First-principles data

transition-state theory on ωB97M-V//r2SCAN+rVV10 run on Si(100)-(2×1), with one H on each dimer atom, reaction Si-H* + MgCp2 → Si-Mg(C5H5)* + CpH (ligand exchange on a hydrogen-ended surface), 1.18 nm² cell (remark: not checked against measurements) finished: base-10 logarithm of the rate constant (s⁻¹) at 100 °C, with the adsorbed state as the initial state = -8.9, base-10 logarithm of the rate constant (s⁻¹) at 200 °C, with the adsorbed state as the initial state = -4.3, base-10 logarithm of the rate constant (s⁻¹) at 300 °C, with the adsorbed state as the initial state = -1.3, base-10 logarithm of the rate constant (s⁻¹) at 400 °C, with the adsorbed state as the initial state = 0.8
transition-state theory on r2SCAN+rVV10 run on otherwise saturated H/Si(001)-(2×1) surface, reaction SnH3* + H* → SnH2* + H2(g) (elimination from an adsorbed fragment; the group's H leaves with the other site's H) at the two atoms of one dimer (Ge-SnH3 and Ge-H), 2.36 nm² cell (remark: not checked against measurements) finished: lg(k/s⁻¹) for passage through the transition state at 400 °C = 1.0, lg(k/s⁻¹) for passage through the transition state at 600 °C = 4.0, lg(k/s⁻¹) for passage through the transition state at 800 °C = 5.9, lg(k/s⁻¹) for passage through the transition state at 1000 °C = 7.2
transition-state theory on ωB97M-V//r2SCAN+rVV10 run on amorphous SiO2 with 4.1 OH per nm², reaction O-H* + Si(nPr)Cl3 → O-Si(nPr)Cl2* + HCl (first ligand exchange), 1.45 nm² cell (remark: r2SCAN+rVV10 missed its lab check on barriers; a higher saddle may lie on the way; one patch of a glass that a learned potential made) finished: base-10 logarithm of the rate constant (s⁻¹) at 300 °C, with the adsorbed state as the initial state = -0.3, base-10 logarithm of the rate constant (s⁻¹) at 400 °C, with the adsorbed state as the initial state = 1.4